First-principles data

[DFT (PBEsol)] monoclinic Pb6S2SeTe3 (C2/m) (remark: doubtful): m_e* = 0.12 m₀
[DFT (PBEsol)] trigonal InLaGeN2O2 (P3m1): m_e* = 0.35 m₀
[r2SCAN meta-GGA] monoclinic Ag2BaSiS3Se (P2_1): m_e* = 0.23 m₀
[rev-vdW-DF2] carbon dioxide-I: m_e* = 0.72 m₀
[HSE06+D3(BJ)] orthorhombic C3H3IO2 (Cmce), at 0.5 GPa: m_e* = 1.73 m₀
[r2SCAN meta-GGA] rhombohedral CdPb3Se2Te2 (R-3m): m_e* = 0.17 m₀
[DFT-LDA] cubic YNaRbCsCl6 (F-43m), -2.4% biaxial strain in the (001) plane, other dimensions held: m_e* = 1.20 m₀
[r2SCAN meta-GGA] vacancy-ordered double perovskite Rb2SeBr6: m_e* = 0.39 m₀
[DFT-LDA] hexagonal TlSc2RbSe4 (P-6m2): m_e* = 0.78 m₀
[r2SCAN meta-GGA] tetragonal aluminum selenide (Al2Se3) (I4_1md): m_e* = 0.35 m₀
[DFT-LDA] Na2YBiO4 (P2/m): m_e* = 0.44 m₀
[MS0] monoclinic AlCdAgTe3 (Cm), +1.6% biaxial strain in the (001) plane, other dimensions held: m_e* = 0.10 m₀